Calculated properties

## a Si vacancy with added H near the interface of Si3N4 on Si(001), 1.2 Å into the Si from interface 1
TASK results
remark: one site in one model; one charge is only metastable; the same calculation in HSE06 missed its lab check
(-2/-3) charge transition level above the Si VBM: 2.20 eV